Within transition-state theory on r2SCAN+rVV10, the reaction C4H7O2* → C4H7O* + O* at a full inhibitor layer of butanoic acid (bound by nPrCOOH → C4H7O2* + ½ H2; 6.3 per nm²) on bare Ru(0001) (1.57 nm² cell) (remark: this method missed its lab check on layers' densities and losses; faster ways of decomposing weren't searched; the product can fall back, so it assumes a further step that takes 1 s; the products may lie far above their lowest places) is found to have a common logarithm of the net per-site reaction rate in s⁻¹ at 150 °C, competition from other reactions ignored of -13.5, a common logarithm of the net per-site reaction rate in s⁻¹ at 250 °C, competition from other reactions ignored of -10.9, a common logarithm of the net per-site reaction rate in s⁻¹ at 350 °C, competition from other reactions ignored of -9.1 and a common logarithm of the net per-site reaction rate in s⁻¹ at 450 °C, competition from other reactions ignored of -7.9.

The reaction O-H* + MoO2Cl2 → O-MoO2Cl* + HCl at a full inhibitor layer of butylphosphonic acid (bound by BuPO3H2 + OH* → PC4H10O3* + H2O; 5.4 per nm²), less one molecule per cell, on a-Al2O3 (7.2 OH/nm²) (1.11 nm² supercell, gas pressure 10 Pa) was studied in transition-state theory on r2SCAN+rVV10 (remark: not checked against measurements; a higher saddle may lie on the way; one patch of a glass that a learned potential made; the reference layer relaxed to a lower form; the slab has a lower form; with estimated vibrations), where its common logarithm of the net per-site reaction rate in s⁻¹ at 250 °C, competition from other reactions ignored equals 1.2, its common logarithm of the net per-site reaction rate in s⁻¹ at 400 °C, competition from other reactions ignored equals 0.6 and its common logarithm of the net per-site reaction rate in s⁻¹ at 550 °C, competition from other reactions ignored equals 0.3.

Within transition-state theory on ωB97M-V//r2SCAN+rVV10, the reaction HfCp(NMe2)3 → Hf(C5H5)(NMe2)2* + NMe2* (opening one of the surface's Si-N bonds; HfCp(NMe2)3 = (cyclopentadienyl)tris(dimethylamido)hafnium) on amorphous Si3N4 bearing 4.3 fluorine atoms and 4.3 NH groups per square nanometer (1.16 nm² supercell, gas pressure 10 Pa) (remark: r2SCAN+rVV10 missed its lab check on sticking probabilities; a higher saddle may lie on the way; crowded by its periodic images; its edge-sharing tetrahedra may be unusually reactive; one patch of a glass that a learned potential made; the adsorbed molecule has a nearly broken bond; the product can fall back, so it assumes a further step that takes 1 s; the saddle covers only part of the step; the slab has a lower form; with estimated vibrations) is found to have a common logarithm of the net per-site reaction rate in s⁻¹ at 150 °C, competition from other reactions ignored of -4.8, a common logarithm of the net per-site reaction rate in s⁻¹ at 250 °C, competition from other reactions ignored of -7.5, a common logarithm of the net per-site reaction rate in s⁻¹ at 350 °C, competition from other reactions ignored of -9.4 and a common logarithm of the net per-site reaction rate in s⁻¹ at 450 °C, competition from other reactions ignored of -10.7.

The reaction O-H* + SiH3(NiPr2) → O-SiH2(NiPr2)* + H2 (SiH3(NiPr2) = (diisopropylamino)silane) on amorphous SiO2 with 4.1 OH per nm² (1.45 nm² cell, gas at 10 Pa) was studied in transition-state theory on rev-vdW-DF2//r2SCAN+rVV10 (remark: this method missed its lab check on sticking probabilities; one patch of a glass that a learned potential made; the adsorbed and transition states count from slightly different forms of the surface; the slab has a lower form; with estimated vibrations), where its common logarithm of the net per-site reaction rate in s⁻¹ at 150 °C, competition from other reactions ignored equals -10.0, its common logarithm of the net per-site reaction rate in s⁻¹ at 250 °C, competition from other reactions ignored equals -8.6, its common logarithm of the net per-site reaction rate in s⁻¹ at 350 °C, competition from other reactions ignored equals -7.7 and its common logarithm of the net per-site reaction rate in s⁻¹ at 450 °C, competition from other reactions ignored equals -7.0.

The reaction O-H* + Ru(cymene)(chd) → O-Ru(cymene)(chd·H)* (Ru(cymene)(chd) = (1,3-cyclohexadiene)(p-cymene)ruthenium) on a-TiO2 (4.1 OH/nm²) (1.46 nm² supercell, gas pressure 10 Pa) was studied in transition-state theory on rev-vdW-DF2//r2SCAN+rVV10 (remark: this method missed its lab check on sticking probabilities; a lower path may exist; one patch of a glass that a learned potential made; the product can fall back, so it assumes a further step that takes 1 s), where its common logarithm of the net per-site reaction rate in s⁻¹ at 150 °C, competition from other reactions ignored equals 0.6, its common logarithm of the net per-site reaction rate in s⁻¹ at 250 °C, competition from other reactions ignored equals -2.6, its common logarithm of the net per-site reaction rate in s⁻¹ at 350 °C, competition from other reactions ignored equals -4.8 and its common logarithm of the net per-site reaction rate in s⁻¹ at 450 °C, competition from other reactions ignored equals -6.4.

Within transition-state theory on r2SCAN+rVV10, the reaction O-[C4H12NSi]* + Hf(NMe2)4 → O-Hf(NMe2)3* + [C4H12NSi]NMe2 (Hf(NMe2)4 = tetrakis(dimethylamido)hafnium) at a full inhibitor layer of bis(dimethylamino)dimethylsilane (bound by SiMe2(NMe2)2 + H* → SiC4H12N* + C2H7N; 1.7 per nm²) on a-HfO2 (6.7 OH/nm²) (1.19 nm² supercell, gas pressure 10 Pa) (remark: not checked against measurements; a higher saddle may lie on the way; an unconfirmed saddle; one patch of a glass that a learned potential made; other bonds change too; with estimated vibrations) is found to have a common logarithm of the net per-site reaction rate in s⁻¹ at 150 °C, competition from other reactions ignored of -20.4, a common logarithm of the net per-site reaction rate in s⁻¹ at 250 °C, competition from other reactions ignored of -17.9 and a common logarithm of the net per-site reaction rate in s⁻¹ at 350 °C, competition from other reactions ignored of -16.3.

Within transition-state theory on r2SCAN+rVV10, the reaction [C5HF6O2]* + HfCl4 → Cl* + [C5HF6O2]HfCl3* at a full inhibitor layer of hexafluoroacetylacetone (enol) (bound by Hhfac → C5HO2F6* + ½ H2; 2.7 per nm²) on Cu (111), bare (1.48 nm² supercell, gas pressure 10 Pa) (remark: not checked against measurements; a higher saddle may lie on the way; a product has no bond to the surface, and might desorb; from a constrained structure, not a true saddle; the top may be a constrained point on the way into the layer; with estimated vibrations) is found to have a common logarithm of the net per-site reaction rate in s⁻¹ at 150 °C, competition from other reactions ignored of -2.2, a common logarithm of the net per-site reaction rate in s⁻¹ at 250 °C, competition from other reactions ignored of -1.6 and a common logarithm of the net per-site reaction rate in s⁻¹ at 350 °C, competition from other reactions ignored of -1.6.

The reaction Ru(cymene)(chd) → C16H21Ru* + H* (by C-H scission; Ru(cymene)(chd) = (1,3-cyclohexadiene)(p-cymene)ruthenium) on native copper oxide modeled as Cu2O(100) with 5.6 bridging OH nm⁻² (1.43 nm² supercell, gas pressure 10 Pa) was studied in transition-state theory on r2SCAN+rVV10 (remark: this method missed its lab check on sticking probabilities; a by-product's leaving isn't counted; a lower path may exist; crowded by its periodic images; the product can fall back, so it assumes a further step that takes 1 s; with estimated vibrations), where its common logarithm of the net per-site reaction rate in s⁻¹ at 150 °C, competition from other reactions ignored equals -19.0, its common logarithm of the net per-site reaction rate in s⁻¹ at 250 °C, competition from other reactions ignored equals -18.2, its common logarithm of the net per-site reaction rate in s⁻¹ at 350 °C, competition from other reactions ignored equals -17.9 and its common logarithm of the net per-site reaction rate in s⁻¹ at 450 °C, competition from other reactions ignored equals -17.7.

Within transition-state theory on rev-vdW-DF2//r2SCAN+rVV10, the reaction [C4H9S]* + ZrCl4 → Cl* + [C4H9S]ZrCl3 at a full inhibitor layer of butanethiol (bound by BuSH → C4H9S* + ½ H2; 5.6 per nm²) on clean TiN(100) surface (1.78 nm² supercell, gas pressure 10 Pa) (remark: not checked against measurements; from a constrained structure, not a true saddle; in the adsorbed product the ligand only bridges to the surface; other bonds change too; the reference layer relaxed to a lower form; the top may be a constrained point on the way into the layer; with estimated vibrations) is found to have a common logarithm of the net per-site reaction rate in s⁻¹ at 150 °C, competition from other reactions ignored of -32.8, a common logarithm of the net per-site reaction rate in s⁻¹ at 250 °C, competition from other reactions ignored of -26.6 and a common logarithm of the net per-site reaction rate in s⁻¹ at 350 °C, competition from other reactions ignored of -22.3.

The reaction Mo(CO)5* + H2 → Mo(CO)4(H2)* + CO on amorphous MoO3 with 4.1 OH per nm² (a model of molybdenum's native oxide), carrying the product of Mo(CO)6 → Mo(CO)5* + CO (1.46 nm² supercell, gas pressure 10 Pa) was studied in transition-state theory on r2SCAN+rVV10 (remark: not checked against measurements; from a constrained structure, not a true saddle; its electronic state is in doubt; one patch of a glass that a learned potential made; the precursor's own reaction is doubtful; with estimated vibrations), where its common logarithm of the net per-site reaction rate in s⁻¹ at 150 °C, competition from other reactions ignored equals -12.6, its common logarithm of the net per-site reaction rate in s⁻¹ at 250 °C, competition from other reactions ignored equals -9.4, its common logarithm of the net per-site reaction rate in s⁻¹ at 350 °C, competition from other reactions ignored equals -7.3 and its common logarithm of the net per-site reaction rate in s⁻¹ at 450 °C, competition from other reactions ignored equals -5.7.

Within transition-state theory on optB88-vdW//r2SCAN+rVV10, the reaction O-H* + MoOCl4 → O-MoOCl3* + HCl on Ru(0001) surface covered by disordered RuO2 with 3.8 OH/nm² (Ru native-oxide model) (1.57 nm² supercell, gas pressure 10 Pa) (remark: r2SCAN+rVV10 missed its lab check on sticking probabilities; includes a rearrangement of the surface; its electronic state is in doubt; one patch of a glass that a learned potential made; other bonds change too; with estimated vibrations) is found to have a common logarithm of the net per-site reaction rate in s⁻¹ at 150 °C, competition from other reactions ignored of 3.5, a common logarithm of the net per-site reaction rate in s⁻¹ at 250 °C, competition from other reactions ignored of 4.1, a common logarithm of the net per-site reaction rate in s⁻¹ at 350 °C, competition from other reactions ignored of 4.1 and a common logarithm of the net per-site reaction rate in s⁻¹ at 450 °C, competition from other reactions ignored of 4.1.

Within transition-state theory on r2SCAN+rVV10, the reaction [C2H5S]* + HfCp(NMe2)3 → NMe2* + [C2H5S]Hf(C5H5)(NMe2)2 (HfCp(NMe2)3 = (cyclopentadienyl)tris(dimethylamido)hafnium) at a full inhibitor layer of ethanethiol (bound by EtSH → C2H5S* + ½ H2; 6.1 per nm²), less one molecule per cell, on W (110), bare (1.48 nm² supercell, gas pressure 10 Pa) (remark: not checked against measurements; from a constrained structure, not a true saddle; the final products' energy is unknown; with estimated vibrations) is found to have a common logarithm of the net per-site reaction rate in s⁻¹ at 150 °C, competition from other reactions ignored of -28.4, a common logarithm of the net per-site reaction rate in s⁻¹ at 250 °C, competition from other reactions ignored of -24.3 and a common logarithm of the net per-site reaction rate in s⁻¹ at 350 °C, competition from other reactions ignored of -21.5.